Simulation summary

- α-cristobalite SiO2(101) slab bearing 4.9 single silanols (≡Si-OH) per square nanometer of surface, band of the symmetric C-H stretch of CH2 bonded to C and Zn (one mode per cell) at the reacting site after the step Hf-O-H* + ZnEt2 → Hf-O-ZnEt* + C2H6 (earlier: HfCl4 binds at O-H and loses Cl as HCl, then H2O replaces the grafted group's Cl with OH, releasing HCl (three times)), A_cell = 1.6 nm²: PBEsol (remark: not checked against measurements; another conformer than in r2SCAN+rVV10; the product may have lower forms; rough, from few k-points) in-plane IR intensity per cell (x + y) 0.8 km/mol